We ran r²SCAN+D3(BJ)-ATM on In7AlAs8 (Pmm2) and found that its calculated largest energy gap near the Fermi level is 0.396 eV and its calculated energy of the lowest unoccupied state relative to the highest occupied state is 0.396 eV. When the (11-20) surface of Nb2CN (P63/mmc) (6.2 Å film) is calculated with HSE06, the electronic DOS in a window of about ±0.2 eV centered on the Fermi energy is 0.262 states/eV per atom. We ran LDA on a P dopant on a Te site (site 1 of 2) in Y8GaTe4S3 (R-3m) (1 in 8) (remark: doubtful: it includes the strain energy of another functional's geometry) and found that its substitutional energy is -0.40 eV. When Cd5Hg3O8 (P1) is calculated with HSE06+D3(BJ) (remark: doubtful: it includes the strain energy of another functional's geometry), the energy relative to the composition-weighted average of HgO and CdO in their Pnma forms is 21.98 meV/atom. When a Co dopant on a Sn site in NaCl-type SnSe (3.7% Co) is calculated with PBEsol, the largest on-site spin moment is 2.014 μ_B. We ran PBEsol on a (110)-oriented Mg4RhNi surface (P4/mmm) (4.4 Å film) and found that its electronic DOS in a window of about ±0.2 eV centered on the Fermi energy is 0.648 states/eV per atom. When the (11-20) surface of RuIr3 (R-3m) (4.0 Å film) is calculated with PBEsol, the vacuum work function is 4.90 eV. We ran N12 on Ba2Pt3AuGa4 (P-4m2) and found that its electronic DOS in a window of about ±0.4 eV centered on the Fermi energy is 0.546 states/eV per atom. When a neutral native Ba interstitial in BaAlGe (P63/mmc) (48-atom cell) is calculated with HSE06, the electronic DOS in a window of about ±0.4 eV centered on the Fermi energy is 0.344 states/eV per atom. When Ta substituting for Ca in CaGa4O7 (C2/c) (1 in 4) is calculated with PBEsol (remark: doubtful: the moment doesn't fit the electron count, so bands are partly filled on this k-mesh), the calculated largest energy gap near the Fermi level is 2.365 eV and the calculated energy of the lowest unoccupied state relative to the highest occupied state is 0.000 eV. When an In dopant on a Pb site in PbNbO3 (Pm-3m) (14.3% In) is calculated with MS0, the electronic DOS in a window of about ±0.4 eV centered on the Fermi energy is 0.334 states/eV per atom. When a (100)-oriented TiSiC2 surface (P-4m2) (11.1 Å film) is calculated with HSE06, the E_vac − E_VBM is 4.80 eV. When B substituting for P (site 1 of 2) in MgPtP (Pmc21) (1 in 8) is calculated with r²SCAN+SOC, the electronic DOS in a window of about ±0.4 eV centered on the Fermi energy is 0.208 states/eV per atom. When Au3Cu2 (P-3m1) is calculated with r2SCAN, the volume is 16.7 Å³ per atom. We ran PBEsol on ZrAuGaSn (Pmmm) and found that its electronic DOS in a window of about ±0.4 eV centered on the Fermi energy is 0.441 states/eV per atom. We ran r²SCAN+SOC on the (001) surface of Mg2LaY2 (Cmcm) (11.0 Å film) (remark: doubtful: it includes the strain energy of another functional's geometry) and found that its surface energy is 0.93 J m-2. We ran r²SCAN+rVV10 on a two-dimensional crystal of V2O5 (P21/c) (2 layers) and found that its calculated energy gap is 2.74 eV. In the lab, bulk V2O5 (Pmmn) shows a band gap of 2.23 eV. We ran PBEsol on a neutral H interstitial in Ag7Al (P-1) (24-atom cell, Ag-rich) and found that its formation energy E_f is 0.63 eV. When Nb2Rh (I4/mcm) is calculated with PBEsol, the electronic DOS in a window of about ±0.2 eV centered on the Fermi energy is 0.806 states/eV per atom. We ran r2SCAN on a neutral Cu vacancy (next to 4 Al, 3 Cu and 4 Ir) in Ir2Cu3Al3 (P3m1) (32-atom cell) and found that its average outward displacement of the defect's nearest neighbors is -0.028 angstrom and its largest displacement magnitude among host-lattice atoms is 1.711 angstrom. We ran PBEsol+SOC on a (100)-oriented Sc4FeCo3 surface (I4/mmm) (4.3 Å film) and found that its vacuum work function is 3.25 eV. We ran PBEsol on FrCs3CuBr3 (Amm2) and found that its electron effective mass m* is 0.56 mₑ. We ran HSE06 on a B dopant on an O site in anti-CdI2-type Ti2O (1 in 9) and found that its substitutional energy is 4.29 eV. We ran r²SCAN+rVV10 on a Nb dopant on a Ti site (site 2 of 2) in Ti2Fe2Rh2GaAl (P-4m2) (1 in 8) and found that its calculated largest energy gap near the Fermi level is 0.244 eV and its calculated energy of the lowest unoccupied state relative to the highest occupied state is 0.000 eV.